B2GP-PLYP-D3(BJ)//ωB97X-D3(BJ) predicts that the gas-phase dissociation AlCpCl2 → AlCpCl + Cl (remark: not checked against measurements) has a BDE at 0 K of 4.80 eV.

PBE0-D3(BJ)//ωB97X-D3(BJ) predicts that the gas-phase dissociation InMe2(PH3) → InMe2 + PH3 (remark: not checked against measurements) has a BDE at 0 K of 0.27 eV.

PBE0-D3(BJ)//ωB97X-D3(BJ) predicts that the reaction RuI(CO)2(g) → RuI(CO)(g) + CO(g) (remark: not checked against measurements; a ground state's spin is unsure) has a BDE at 0 K of 2.27 eV.

PBE0-D3(BJ)//ωB97X-D3(BJ) gives the splitting of a free [LiF]2 molecule into two separate LiF monomers (remark: not checked against measurements) a BDE at 0 K of 2.58 eV.

CCSD(T)//ωB97X-D3(BJ) gives the In + I dissociation channel of the isolated InI molecule (remark: not checked against measurements) a BDE at 0 K of 3.14 eV.

ωB97M-V//ωB97X-D3(BJ) predicts that the gas-phase dissociation SnH2(vinyl) → SnH(vinyl) + H (remark: not checked against measurements) has a BDE at 0 K of 1.93 eV.

PBE0-D3(BJ)//ωB97X-D3(BJ) gives the TaHF3 + F channel of gas-phase TaHF4 dissociation (remark: not checked against measurements) a BDE at 0 K of 5.94 eV.

r2SCAN-D4//ωB97X-D3(BJ) gives the gas-phase dissociation WCp(CO)(NO) → WCp(CO) + NO (remark: not checked against measurements; a ground state's spin is unsure) a BDE at 0 K of 4.27 eV.

PBE0-D3(BJ)//ωB97X-D3(BJ) predicts that the gas-phase dissociation BCl2(NEtMe) → BCl2 + NEtMe (remark: not checked against measurements) has a BDE at 0 K of 5.16 eV.

B2GP-PLYP-D3(BJ)//ωB97X-D3(BJ) predicts that the gas-phase dissociation SnMeI3 → SnMeI2 + I (remark: not checked against measurements) has a BDE at 0 K of 2.58 eV.

ωB97M-V//ωB97X-D3(BJ) gives the gas-phase dissociation Ir(MeCp) → Ir + MeCp (remark: not checked against measurements; includes a large, rough spin-orbit shift) a BDE at 0 K of 2.83 eV.

r2SCAN-D4//ωB97X-D3(BJ) gives the gas-phase dissociation ZnEt(NHMe) → Zn(NHMe) + C2H5 (remark: not checked against measurements) a BDE at 0 K of 2.72 eV.

ωB97M-V//ωB97X-D3(BJ) predicts that the gas-phase dissociation MgCl(OEt) → Mg(OEt) + Cl (remark: not checked against measurements) has a BDE at 0 K of 4.88 eV.

PBE0-D3(BJ)//ωB97X-D3(BJ) gives the gas-phase dissociation EtCpH → EtCp + H (parent molecule: 1-ethylcyclopentadiene) (remark: not checked against measurements) a BDE at 0 K of 3.27 eV.

r2SCAN-D4//ωB97X-D3(BJ) gives the gas-phase dissociation InCl(NMe2) → InCl + NMe2 (remark: not checked against measurements) a BDE at 0 K of 0.53 eV.

r2SCAN-D4//ωB97X-D3(BJ) predicts that the SnH2(CF3) + H channel of gas-phase SnH3(CF3) dissociation (remark: not checked against measurements) has a BDE at 0 K of 3.10 eV.

CCSD(T)//ωB97X-D3(BJ) gives the NbF + F channel of gas-phase NbF2 dissociation (remark: not checked against measurements) a BDE at 0 K of 6.72 eV.

r2SCAN-D4//ωB97X-D3(BJ) gives the gas-phase dissociation HfCl3(OSiH3) → HfCl2(OSiH3) + Cl (remark: not checked against measurements) a BDE at 0 K of 5.29 eV.

PBE0-D3(BJ)//ωB97X-D3(BJ) predicts that the gas-phase dissociation TiCp2Me2 → TiCpMe2 + Cp (remark: not checked against measurements) has a BDE at 0 K of 3.08 eV.

PBE0-D3(BJ)//ωB97X-D3(BJ) predicts that the gas-phase dissociation W(O)H → WH + O (remark: not checked against measurements) has a BDE at 0 K of 6.91 eV.

CCSD(T)//ωB97X-D3(BJ) gives the gas-phase dissociation MoCpMe → MoMe + Cp (remark: not checked against measurements; some of this molecule's thresholds have a large triples correction) a BDE at 0 K of 3.48 eV.

CCSD(T)//ωB97X-D3(BJ) gives the MoCl4 + S channel of gas-phase MoSCl4 dissociation (remark: not checked against measurements; some of this molecule's thresholds have a large triples correction) a BDE at 0 K of 2.93 eV.

r2SCAN-D4//ωB97X-D3(BJ) gives the gas-phase dissociation PtOBr2 → PtBr2 + O (remark: not checked against measurements; a ground state's spin is unsure) a BDE at 0 K of 2.99 eV.

B2GP-PLYP-D3(BJ)//ωB97X-D3(BJ) predicts that the ReO2 + H channel of gas-phase ReO2H dissociation (remark: not checked against measurements; a ground state's spin is unsure) has a BDE at 0 K of 3.26 eV.

ωB97M-V//ωB97X-D3(BJ) gives the gas-phase dissociation OsMe → Os + CH3 (remark: not checked against measurements) a BDE at 0 K of 2.42 eV.

B2GP-PLYP-D3(BJ)//ωB97X-D3(BJ) predicts that the gas-phase dissociation W(CO)4(CNMe) → W(CO)4 + CNMe (CNMe: methyl isocyanide) (remark: not checked against measurements) has a BDE at 0 K of 2.28 eV.

CCSD(T)//ωB97X-D3(BJ) gives the gas-phase dissociation Al(nBu)Cl2 → Al(nBu)Cl + Cl (remark: not checked against measurements) a BDE at 0 K of 5.13 eV.

r2SCAN-D4//ωB97X-D3(BJ) predicts that the gas-phase dissociation HfHF3 → HfF3 + H (remark: not checked against measurements) has a BDE at 0 K of 3.29 eV.

CCSD(T)//ωB97X-D3(BJ) predicts that the GaCl2(AsH3) + Cl channel of gas-phase GaCl3(AsH3) dissociation (remark: not checked against measurements) has a BDE at 0 K of 4.35 eV.

PBE0-D3(BJ)//ωB97X-D3(BJ) gives the gas-phase dissociation CuCp(PMe3) → Cu(PMe3) + Cp (remark: not checked against measurements) a BDE at 0 K of 3.57 eV.

ωB97M-V//ωB97X-D3(BJ) predicts that the GeCl(PH3) + Cl channel of gas-phase GeCl2(PH3) dissociation (remark: not checked against measurements) has a BDE at 0 K of 3.94 eV.

ωB97M-V//ωB97X-D3(BJ) predicts that the gas-phase dissociation WEtCl5 → WEtCl4 + Cl (remark: not checked against measurements) has a BDE at 0 K of 1.76 eV.